First-principles data

When BiInTe (Pnma) is calculated with HSE06 hybrid DFT (remark: doubtful: it includes the strain energy of another functional's geometry), the heat of formation is -0.31 eV per atom.
We ran DFT (PBEsol) on Sc_Hf in Co3MnHf2 (P6_3/mmc) (1 of 12 replaced) (remark: not the ground state) and found that its density of states N(E) averaged over approximately E_F ± 0.4 eV is 1.181 states/eV per atom, its spin polarisation near the Fermi level is 1.50 % and its maximum local spin moment is 0.699 Bohr magnetons.
We ran r2SCAN meta-GGA on the (11-20) surface of TaWMo2P4 (P3m1) (4.8 Å film) and found that its surface formation energy is 2.29 J m-2.
When orthorhombic beryllium silicon nitride(100) (Pna2_1) (7.5 Å thick) is calculated with BEEF-vdW, the ionization potential (IP) is 5.97 eV.
We ran DFT (PBEsol) on monoclinic indium orthotantalate(001) (10.3 Å thick) and found that its ionization potential (IP) is 6.77 eV.
When neutral Co_Pd in Co2PtPdGe2 (P4mm) (24-atom supercell) is calculated with r2SCAN meta-GGA, the average outward movement of the atoms coordinating the defect site is -0.043 Å and the largest displacement magnitude among host-lattice atoms is 0.309 Å.
We ran DFT (PBEsol) on Cu_Ni (site 2 of 3) in Ni3Pt2Co2 (R3m) (8.33% Cu doping) and found that its density of states N(E) averaged over approximately E_F ± 0.4 eV is 1.150 states/eV per atom, its spin polarisation near the Fermi level is -64.10 % and its maximum local spin moment is 1.851 Bohr magnetons.
When Mo10NbTa (C2/m) is calculated with r2SCAN meta-GGA, the D_calc is 10.69 g/cm^3, the mean nearest-neighbour distance is 2.737 Å, the lattice parameter a is 13.45 Å, the lattice constant b is 4.488 Å, the c-axis lattice parameter is 7.770 Å and the β angle of the conventional unit cell is 125.2 deg.
When neutral Be_i in Be2SeTe (P-4m2) (32-atom supercell) is calculated with DD-RSH-CAM (remark: doubtful), the total magnetization of the cell is 0.250 Bohr magnetons and the maximum local spin moment is 0.038 Bohr magnetons.
We ran r2SCAN meta-GGA on the (100) surface of Ti2NbB4 (Immm) (7.6 Å film) and found that its density of states N(E) averaged over approximately E_F ± 0.2 eV is 0.471 states/eV per atom.
When W_Pt (site 3 of 3) in tetragonal AlPt3 (P4/mbm) (1 of 24 replaced) is calculated with r2SCAN meta-GGA (remark: doubtful: the cells may differ in a second way, such as a distortion that only some of them made, so their differences needn't come from the stated change), the lattice parameter a is 5.501 Å, the c-axis lattice parameter is 7.828 Å, the average nearest-neighbor distance at the 12-coordinate dopant site is 2.756 Å and the change in average atomic volume is 0.393 %.
When LaYNi2O5 (Pm) is calculated with LDA+U, the volume per atom is 11.6 Å^3/atom.